Simulation summary

1. (101) surface of α-cristobalite SiO2 with a single-silanol density of 4.9 nm⁻², C atom (bonded to 3 H and Ga; one of 2 alike) of intact adsorbed GaMe2Cl, coverage = 0.61/nm2: r2SCAN on r2SCAN+rVV10 geometries Bader charge on C in the ground state -0.41 e, Bader charge on C in the core-hole state, including the charge of the hole -1.22 e, increase in the adsorbate's Bader electron population with the core hole (an overestimate of the charge transfer) 0.07